Calculated properties

S vacancy (V_S) in a free-standing puckered SnS monolayer by r2SCAN+rVV10 (remark: an unsure charge correction; such values missed their lab check) -> transition level above valence band (+2/+1) 0.42 eV, transition level below conduction band (+2/+1) 1.45 eV, transition level relative to the vacuum level (+2/+1) -4.54 eV, transition level above valence band (-1/-2) 1.76 eV, transition level below conduction band (-1/-2) 0.11 eV, transition level relative to the vacuum level (-1/-2) -3.19 eV
InGaZnO₄ in a low-density amorphous state at 5.24 g/cm³, O atom (bonded to 2 In, 1 Ga and 1 Zn at 1.89 to 2.21 Å), quenched sample no. 1, free of defects by r²SCAN (remark: such values missed their lab check; a learned potential made the glass) -> quadrupole coupling C_Q of ¹⁷O 2.17 MHz, field-gradient asymmetry η 0.89
isolated neutral La–Ir atom pair, lowest-energy electronic solution found, head-on encounter, energy as E_CM by scalar-relativistic Hartree-Fock (remark: not checked against measurements) -> distance of closest approach (at 1000 eV) 0.772 Å, distance of closest approach (at 3000 eV) 0.570 Å
tetragonal (P42/nmc) Hf₀.₅Zr₀.₅O₂:Mg with Mg at a cation-site fraction of 3.12% and compensating V_O at an O-site fraction of 1.56%, in-plane lattice fixed to the polar phase's (111) plane at -3% biaxial strain, most stable orientation of this phase, one Zr₁₆Hf₁₅MgO₆₃ special quasirandom structure by r2SCAN+rVV10 (remark: not checked against measurements; the tetragonal cell is distorted, and is tetragonal only on average) -> shortest edge of the pseudocubic cell 5.104 Å, middle edge of the pseudocubic cell 5.107 Å, longest edge of the pseudocubic cell 5.247 Å
anatase TiO₂(001) ALD starting surface with 4.7 terminal hydroxyls (OH) per nm², reaction O-H* + TiCl4 → O-TiCl3* + HCl (first ligand exchange), 1.28 nm² surface cell by RPBE//r2SCAN+rVV10 (remark: not checked against measurements; other bonds change too) -> reaction energy (from the separated reactants to the separated products) 0.26 eV, reaction energy (from the separated reactants to the adsorbed products, before desorption) 0.18 eV, desorption energy of the gaseous product 0.08 eV
amorphous 1:2:1 indium-gallium-zinc oxide, In atom (bonded to 6 O; 2.72 Å from the defect) at interstitial H (charge +1; as a hydroxyl; nearest metals Ga at 2.4 Å, Zn at 2.7 Å, In at 2.7 Å, Ga at 2.8 Å and In at 3.0 Å) by HSE06 on r2SCAN geometries (remark: such values missed their lab check, which had only other elements; a learned potential made the glass) -> quadrupole coupling C_Q of ¹¹⁵In 246 MHz
the gas-phase reaction HfI4 + cyclo[NHSiH2NHSiH2] → Hf(NHSiH2NHSiH2I)I3, second reactant: a molecular model of a silazane ring of two Si; surface modeled: silicon nitride by ωB97X-D3(BJ) (remark: a structure keeps a stray imaginary mode) -> Si-N distance (reacting bond in the second reactant) 1.73 Å, Si-N Mayer bond order (reacting bond in the second reactant) 1.05, Hirshfeld charge on the Si at the reaction site in the second reactant 0.42 e
isolated neutral Se–Ta atom pair, lowest state found, referenced to the free atoms by scalar-relativistic LDA (remark: not checked against measurements) -> interaction energy (0.35 Å apart) 8504.2 eV, interaction energy (0.4 Å apart) 5776.9 eV, interaction energy (0.45 Å apart) 4062.1 eV, interaction energy (0.5 Å apart) 2919.6 eV, interaction energy (0.6 Å apart) 1531.1 eV, interaction energy (0.7 Å apart) 843.0 eV
4H-SiC, substitutional mercury impurity at the silicon site, at a hexagonal (h) Si lattice site, total spin moment 1 μB in the -1 charge state and 0 μB in the -2 charge state by HSE (remark: such values missed their lab check) -> relaxation energy (charge -1, from the geometry of charge -2) 0.28 eV, Huang Rhys factor (charge -1, from the geometry of charge -2) 5.3, effective phonon energy (charge -1, along the -1/-2 configuration coordinate) 41 meV, relaxation energy (charge -2, from the geometry of charge -1) 0.30 eV, Huang Rhys factor (charge -2, from the geometry of charge -1) 5.5, effective phonon energy (charge -2, along the -1/-2 configuration coordinate) 44 meV
a-Si₂N₂O, reaction Si-O + HF → Si-F + H-O of one molecule with one Si-O bond, site selected as typical, Si–O distance 1.61 Å, first shell of 3 O and 1 N for the attacked Si and 2 Si for the leaving O, Si–O–Si = 122° by r2SCAN on r2SCAN+rVV10 geometries (remark: the same calculation in r2SCAN+rVV10 missed its lab check on reaction energies; a learned potential made the glass; the attacked bond doesn't fully break) -> reaction energy (from the free gas and the empty glass, negative if favourable) 1.05 eV
D022 Al3Ti(112) with one adsorbed N atom per cell, cell cross-section parallel to the surface: 110 Å² by r2SCAN + Boltzmann transport (remark: this method missed its lab check on pure metals) -> diffuseness 1 - p of electron scattering (share of drift momentum lost, 0 if specular) 0.864, added resistivity times thickness per surface of a thick film (averaged over current directions) 21.80 μΩ cm nm, added resistivity times thickness per surface of a thick film (current along [11-1]) 25.56 μΩ cm nm, added resistivity times thickness per surface of a thick film (current along [1-10]) 18.05 μΩ cm nm, diffuse-scattering cross-section per defect 19.2 Å², rise in resistivity times thickness over the clean surface's, scaled to one defect per nm² 4.85 μΩ cm nm
cubic Al₃Lu (Pm3̄m), aluminum antisite on the lutetium site by PBEsol + dilute-defect thermodynamics (remark: not checked against measurements) -> effective (Arrhenius) formation energy at 300 °C (stoichiometric crystal) 1.59 eV, effective (Arrhenius) formation energy at 300 °C (0.2 at.% excess Al) 0.00 eV, effective (Arrhenius) formation energy at 300 °C (0.2 at.% excess Lu) 3.66 eV
amorphous Ga-Zn oxide (Ga:Zn = 1:1), O atom (of a hydroxyl; neighbours Zn at 1.95 Å (which has 4 O), Zn at 1.95 Å (4 O), Zn at 2.35 Å (4 O); H at 0.970 Å; 0.97 Å from the defect) at interstitial H (charge +1; as a hydroxyl; nearest metals Zn at 2.3 Å, Zn at 2.4 Å, Zn at 2.5 Å, Zn at 2.8 Å and Zn at 3.2 Å) by r2SCAN ΔSCF (remark: a learned potential made the glass; without the cell's charged background, about 0.2 eV higher per unit of positive charge) -> core-level O 1s binding-energy shift (relative to its element's mean in the defect-free film) 1.74 eV
(0001) face of low quartz (SiO₂), initially adsorbate-free and closed by Si–O–Si linkages, with HF adsorbed to an areal density of 2.8 nm⁻², 1.44 nm² surface cell by r2SCAN+rVV10 (remark: a rebuilt layer, which a real surface needn't reach) -> mean Bader charge (added H bonded to 1 O) 0.64 e, mean H-O bond length (added H bonded to 1 O) 0.970 Å
wurtzite BeO, hydrogen at an interstitial site, charge -1, C3v symmetry, local vibrational mode: the highest of 2, 2-fold degenerate by r²SCAN -> share of the mode's kinetic energy (on the defect's H) 0.97
diffusion of Ni along the Σ9 (221)[11̄0] symmetric tilt grain boundary of fcc Ag by RPBE (remark: the same calculation in r2SCAN missed its lab check; may depend on the cell's width) -> energy of the pair of substitutional Ni and a vacancy on Ag sites above the most stable state of Ni there 0.38 eV
interstitial O in amorphous In-Ga-Zn-O with an In:Ga:Zn atomic ratio of 2:1:2, at a site where it rests at charge 0 as a peroxide ion, with O bonded to Zn at 1.99 Å, Zn at 1.99 Å, and O bonded to Zn at 1.96 Å, In at 2.24 Å, Fermi level at the conduction band minimum, against ½O2 by DD-PBE0 (remark: a learned potential made the glass; not checked against measurements, and a related check on crystals missed; one site in one model) -> formation energy (charge 0) 0.41 eV, formation energy (charge -2) -1.40 eV
m-ZrO₂, substitutional cobalt impurity at the zirconium site, total spin moment of 4 μB in the -1 charge state and 3 μB in the -2 charge state by r²SCAN (remark: the host also self-traps holes; such barriers missed their lab check, and real ones can be far lower) -> Marcus capture barrier (hole capture at charge -2) 0.26 eV
reaction Ta(NH)* → Ta* + NH* on N-terminated ε-TaN(10-11) by harmonic transition-state theory on rev-vdW-DF2 (remark: this method missed its lab check on barriers; the saddle has no imaginary mode on a rigid slab; the barrier may be far too high, as the path may not begin at the reactant's lowest pose) -> log10 of the forward rate constant in s⁻¹ (200 °C) 1.5, log10 of the forward rate constant in s⁻¹ (300 °C) 3.5, log10 of the forward rate constant in s⁻¹ (400 °C) 4.9, log10 of the backward rate constant in s⁻¹ (300 °C, per site at unit coverages) 7.8
reaction 3 Rh(Me-amd)(CO)2(g) + 4 SiH3CH3(g) → Rh3Si4(s) + 3 HMe-amd(g) + 2 C2H4(g) + 6 CO(g) + 13/2 H2(g), HMe-amd: N,N'-dimethylacetamidine, Me-amd: N,N'-dimethylacetamidinate by r2SCAN+rVV10//rev-vdW-DF2 (remark: this method missed its lab check, putting depositions too far uphill) -> electronic reaction energy 1.03 eV, reaction free energy with each gas at 1 bar (200 °C) -5.58 eV, reaction free energy with each gas at 1 bar (300 °C) -6.83 eV, reaction free energy with each gas at 1 bar (400 °C) -8.07 eV
O at the coincidence interface of Rh(111) with β-Si3N4(0001), one solute atom per 1.56 nm², matched at 25:3 surface cells, rotated by 30°, Si3N4 strained by 2% and 2% by r²SCAN (remark: not checked against measurements; an idealized interface, with no sites tried inside the Si3N4; the host has moments that may be an artifact) -> free-surface segregation energy from an interstitial site in bulk Rh (negative if bound) (solute on the Rh fracture surface) -3.20 eV
gaseous Mo(C6H6), name: (benzene)molybdenum by r2SCAN-D4//ωB97X-D3(BJ) (remark: not checked against measurements) -> vertical ionization energy 5.81 eV, adiabatic ionization energy 5.81 eV, vertical electron affinity 0.52 eV, adiabatic electron affinity 0.59 eV, anion vertical detachment energy 0.56 eV
a-Si₃N₄, one He atom, static, min.-energy site, 1 cell, d(center–nearest atom) = 2.45 Å in pristine glass, min. contact d(He···N) = 2.49 Å by r2SCAN+rVV10 (remark: a learned potential made the glass) -> harmonic wavenumber of the guest with the glass held still (highest mode) 380 cm-1, harmonic wavenumber of the guest with the glass held still (2nd highest mode) 290 cm-1, harmonic wavenumber of the guest with the glass held still (3rd highest mode) 140 cm-1
zincblende GeSi (F4̄3m), iron at an interstitial site, using elemental reference phases for the atomic chemical potentials by HSE (remark: a lower state may be missing; a hybrid suits this metal reservoir poorly; not checked against measurements) -> formation energy with Fermi level in mid gap 1.76 eV, most stable charge with Fermi level in mid gap 1 e, formation energy with Fermi level at valence band top (charge +1) 1.21 eV, formation energy with Fermi level at valence band top (charge 0) 1.87 eV
wurtzite GaN, substitutional tungsten impurity at the gallium site, total spin moment of 0 μB in the +3 charge state and 1 μB in the +2 charge state by HSE (remark: such barriers missed their lab check, and real ones can be far lower) -> Marcus capture barrier (electron capture at charge +3) 0.47 eV, classical capture barrier from the configuration-coordinate curves (hole capture at charge +2) 0.26 eV, Marcus capture barrier (hole capture at charge +2) 0.26 eV
solid C3H6F5NOSi (SMILES C[N+]1(C)O[Si-]1(F)(F)C(F)(F)F), molecular crystal in the Pnma structure, primitive cell containing 4 formula units by rev-vdW-DF2 -> shortest intermolecular O-N contact 3.18 Å
Si₄₀O₇₀ model of amorphous SiOₓ with x = 1.75, reaction Si-O + HF → Si-F + H-O of one molecule with one Si-O bond, scission of a representative 1.62 Å bond, with 4 O around the attacked silicon and 2 Si subtending 135° at the leaving oxygen by PBE0-D3(BJ) on r2SCAN+rVV10 geometries (remark: the same calculation in r2SCAN+rVV10 missed its lab check on reaction energies; the glass is a bond-switching model; the attacked bond doesn't fully break) -> reaction energy (from the free gas and the empty glass, negative if favourable) 0.81 eV
gaseous SiHBr3⁻, doublet, anion of: tribromosilane by ωB97X-D3(BJ) -> largest Br-Si-H angle 102 degrees
CoSi₂(111) without adsorbates, its outer trilayer consisting of one Co plane between two Si planes, surface Si atom (bonded to 3 Co and 2 Si, and to O of the adsorbate; level with the adsorbate-free surface's top heavy atom; one of 2 alike) beside intact adsorbed SO2, adsorbate coverage of 0.91 per nm² by r2SCAN ΔSCF on r2SCAN+rVV10 geometries (remark: its lab check passed, but had no case like this) -> core-level Si 2p3/2 binding energy (from the Fermi level, calibrated to one measured line) 99.73 eV, core-level Si 2p3/2 binding-energy shift (relative to the substrate's own line) 0.34 eV, initial-state part of the Si 2p3/2 shift (relative to the substrate's own line) 0.31 eV, final-state (screening) part of the Si 2p3/2 shift (relative to the substrate's own line) 0.03 eV
a-Al₂O₃ (7.2 OH/nm²), reaction O-H* + Hf(NMe2)4 → O-Hf(NMe2)3* + HNMe2 (Hf(NMe2)4 = tetrakis(dimethylamido)hafnium) at a full inhibitor layer of acetylacetone (enol) (bound by Hacac + OH* → C5H7O2* + H2O; 3.6 per nm²), 1.11 nm² supercell by rev-vdW-DF2//r2SCAN+rVV10 (remark: not checked against measurements; one patch of a glass that a learned potential made; the slab has a lower form) -> reaction energy (from the separated reactants to the separated products) 0.44 eV
the gas-phase reaction B(NMe2)2(OH) → B(NMe2)2 + OH by a collision-limit estimate on ωB97M-V//PBE0-D3(BJ) (remark: not checked against measurements) -> log10 of an upper bound on the high-pressure rate constant in s⁻¹ (200 °C) -47.1, log10 of an upper bound on the high-pressure rate constant in s⁻¹ (300 °C) -35.7, log10 of an upper bound on the high-pressure rate constant in s⁻¹ (400 °C) -27.6
reaction C6H6* → CHCHCHCHCHCH* on Mo(110) by rev-vdW-DF2 (remark: this method missed its lab check) -> activation barrier from the adsorbed reactant 1.04 eV, energy of the transition state relative to the gas-phase reactant -1.47 eV